Computed values

Task: estimate the r2SCAN+rVV10//rev-vdW-DF2 result for the reaction Al(Me-amd)* → Al* + Me-amd* on Al/Ru-terminated RuAl(110) (Me-amd: N,N'-dimethylacetamidinate) (remark: the same calculation in rev-vdW-DF2 missed its lab check; DFT didn't follow the whole path; the slab's lower magnetic state isn't used).
Answer: activation barrier from the adsorbed reactant 0.77 eV

Q: What does PW6B95-D3(BJ)//ωB97X-D3(BJ) give for the gas-phase ligand exchange TaH3Cp2 + AlH3 → TaH4Cp + AlH2Cp (remark: not checked against measurements)?
A: The reaction enthalpy at 298 K is 185.9 kJ/mol.

Task: estimate the PBEsol on HSE06 geometries result for Pt on Ti's site in tetragonal SrTiO3 (I4/mcm) (charge -1, spin 1/2, about C1 symmetry, nucleus: O with 1 Ti at 1.79 Å, 1 Pt at 2.17 Å and 3 Sr at 2.54 to 2.77 Å, 2.17 Å from the atom with the most spin) (remark: some of the distortion may be the host's own).
Answer: isotropic ¹⁷O hyperfine coupling a -111 MHz, axial ¹⁷O hyperfine coupling b (A∥ = a + 2b) -17.0 MHz, quadrupole coupling eQVzz/h of ¹⁷O -3.08 MHz and net spin on the atom (in its Voronoi cell) 0.116 electrons

Task: estimate the HISS result for interstitial O near the interface of amorphous Al2O3 on bixbyite In2O3(001) (0.0 Å into the amorphous Al2O3 from interface 2, bonded to 2 Al + 1 O at charge +2, bonded to 4 In at charge -2) (remark: one site in one model; a metastable level in HSE06; the defect moves or rebonds away from this site; its depth differs with its charge; the same calculation in HSE06 missed its lab check).
Answer: transition level above valence band of bixbyite In2O3 (-1/-2) 2.66 eV

Q: What does B3LYP-D4/C-PCM give for the first transition state in the aqueous cleavage of the Si-O bond of Si-OH at a corner of the cage Si4O6, whose other corners bear H (a cluster model of SiO2) by HF2⁻ (3 further explicit waters, etchant at 1 mol/L, associative path; at this point: Si-F forms)?
A: The Si-O distance (bond to the leaving group) is 1.620 Å, the magnitude of the imaginary frequency is 149 cm-1, the Si-F distance (forming bond) is 2.283 Å and the angle between the forming bond and the bond to the leaving group is 78 degrees.

Task: estimate the HSE06 on r2SCAN geometries result for the Ga recoil in hexagonal gallium mononitride (GaN) (P63mc, No. 186) (wurtzite lattice, 4 N nearest neighbours, simulation cell of 192 atoms at 0 K, initial velocity at roughly 3° to [000-1] and 69° to the direction towards a bonded neighbour, along a line passing 0.2 Å from the N atom 3.2 Å in front, a single 51.4 eV recoil event) (remark: not checked against measurements).
Answer: potential energy over the perfect crystal's (at the trajectory's highest frame) 42.30 eV

Task: estimate the r2SCAN+rVV10 result for a loss peak (mostly the scissor of CH2 bonded to two C) in the infrared difference spectrum (after less before, reacting groups only, field normal to the surface, 20 cm-1 line width) of the step O-H* + O-Ru(EtCp)* → (O)2Ru* + EtCpH (earlier: Ru(EtCp)(dmpd) binds at O-H and loses dmpd as Hdmpd; dmpd = 2,4-dimethylpentadienyl) on amorphous SiO2 with 4.1 OH per nm² (1.5 nm² cell) (remark: such values missed their lab check in r2SCAN+rVV10; one small patch, and a learned potential made the glass; the product may have lower forms).
Answer: harmonic wavenumber 1460 cm-1

Task: estimate the PBEsol (partly with r2SCAN force constants) + T-matrix and Boltzmann transport result for a W_C center in 4H-carborundum (P63mc, No. 186) (4H, W on the C(h) site, off-center (interstitial–vacancy-like), q = +3, 1 unpaired electron, no free-carrier scattering, direction-averaged) (remark: the same calculation in r2SCAN missed its lab check on dopants that give free carriers; the defect's scattering is probably a little low; leaves out scattering by the defect's spin or reorientation; rough, as it's largely extrapolated to long waves; from a small supercell, whose images affect the defect strongly).
Answer: lattice thermal conductivity at 300 K (1e21 defects/cm³) 23.6 W/(m K)